Ca2Ga4Rh3Zn [P-4m2] by r²SCAN → mean Ca Bader volume 13.6 Å3, mean Rh Bader volume 23.5 Å3, mean Zn Bader volume 16.3 Å3, mean Ga Bader volume 16.8 Å3
Co3Th7 [P6_3mc] by r²SCAN → mean Th Bader volume 27.5 Å3, mean Co Bader volume 20.1 Å3
Ba4GaNb3O12 [Im-3m] by r²SCAN → mean Ba Bader volume 21.0 Å3, mean Ga Bader volume 7.4 Å3, mean Nb Bader volume 9.6 Å3, mean O Bader volume 12.5 Å3
Br5MnNaPb [C2/c] by r2SCAN+U+rVV10 → mean Na Bader volume 11.4 Å3, mean Pb Bader volume 25.5 Å3, mean Mn Bader volume 15.3 Å3, mean Br Bader volume 42.9 Å3
F6MoSrTl [P-31c] by r2SCAN+U → mean Tl Bader volume 32.1 Å3, mean Sr Bader volume 18.2 Å3, mean Mo Bader volume 13.3 Å3, mean F Bader volume 17.7 Å3
AlO4Ta [P2_1/c] by r²SCAN → mean Al Bader volume 3.3 Å3, mean Ta Bader volume 8.8 Å3, mean O Bader volume 12.5 Å3
GaNV2 [R-3m] by r²SCAN → mean V Bader volume 9.8 Å3, mean Ga Bader volume 18.4 Å3, mean N Bader volume 9.8 Å3
Hf3Pd2Zn4 [C2/m] by r²SCAN → mean Hf Bader volume 14.9 Å3, mean Pd Bader volume 20.4 Å3, mean Zn Bader volume 15.4 Å3